Calculated properties

At the r²SCAN-D4/SMD//B3LYP-D4 with no outer waters and a literature proton hydration energy level, the aqueous equilibrium C4H5O5⁻ ⇌ C4H4O5²⁻ + H⁺ (ligand, in any protonation state: L-malate) (remark: the same calculation in ωB97M-V/SMD missed its lab check; the method's mean absolute error on like measurements is 3.4 log units) shows a pKa (25 °C) of 11.5.
According to r²SCAN-D4/SMD//B3LYP-D4 with 12 explicit outer waters, [VO2F(OH)]⁻ = [VO3F]²⁻ + H⁺ (aqueous) (remark: the same calculation in ωB97M-V/SMD missed its lab check; the method's mean absolute error on like measurements is 2.6 log units) has a pKa (25 °C) of 4.6.